CdPbTe2 (P3m1) by WC => reciprocal of the direction-averaged inverse hole effective mass 0.771 mₑ
BiSbTe3 (Pmc21) by SCAN => reciprocal of the direction-averaged inverse hole effective mass 0.212 mₑ; vs observed: BiSbTe3 (R-3m): hole mass = 0.14 m_e (single crystal, cyclotron mass, p-type metallic sample, Shubnikov-de Haas oscillations)
trigonal ordered Mg0.25Zn0.75O (P3m1, #156) by WC => reciprocal of the direction-averaged inverse hole effective mass 0.626 mₑ
hexagonal GeHfO4 (P-6m2, #187) by r2SCAN (remark: doubtful) => reciprocal of the direction-averaged inverse hole effective mass 2.789 mₑ
trigonal NaBiSeTe (P3m1, #156) by AM05 => reciprocal of the direction-averaged inverse hole effective mass 0.335 mₑ
scheelite-type ZrGeO4, +2.25% uniaxial deformation along [001] by PBEsol (remark: doubtful) => reciprocal of the direction-averaged inverse hole effective mass 1.481 mₑ
monoclinic ordered GeS0.125Se0.875 (Cm, #8), -1.5% uniaxial deformation along [010] by GLLB-SC (remark: doubtful) => reciprocal of the direction-averaged inverse hole effective mass 0.439 mₑ
monoclinic AgH4YO4 (P2/m, #10) by PBE+D3(BJ) (remark: doubtful) => reciprocal of the direction-averaged inverse hole effective mass 2.413 mₑ
ZnCdTe2 (P3m1), -0.75% uniaxial strain along [11-20] by optB88-vdW => reciprocal of the direction-averaged inverse hole effective mass 0.197 mₑ
tetragonal SrAl2TiO6 (P4/mmm, #123), cell parameters taken from SrAl2ZrO6 by r2SCAN => reciprocal of the direction-averaged inverse hole effective mass 0.673 mₑ
monoclinic YScBN3 (C2/m, #12) by r2SCAN => reciprocal of the direction-averaged inverse hole effective mass 1.172 mₑ
trigonal W3MoS2Se6 (P3m1, #156) by GFN1-xTB (tight binding) => reciprocal of the direction-averaged inverse hole effective mass 0.788 mₑ